{"compound": "GaAsP₂Se₆", "space_group": "R3", "system": "nanosheet, 4 ML", "method": "HSE06@PBE", "remark": "doubtful", "ionization potential (IP) [eV]": 5.32}
{"compound": "Cd₄MgZn₃Te₈", "space_group": "I4̄m2", "method": "PET-OMAD-S+D3(BJ) (machine-learned potential)", "average volume per atom [Å³ per atom]": 30.5}
{"compound": "cristobalite-like germanium diselenide(1 1 0) surface", "space_group": "I4̄2d", "system": "8.1 Å thick film", "method": "HSE06@PBE", "CBM depth below vacuum [eV]": 4.30}
{"compound": "AlN", "space_group": "F-43m", "system": "(110) surface, 6.2 Å film", "experiment": "AlN (P63mc): ionisation energy = 9.5 eV (air-exposed epitaxial film, unchanged after sputter and anneal, synchrotron ARUPS)", "method": "HSE06@PBE", "ionization potential (IP) [eV]": 6.70}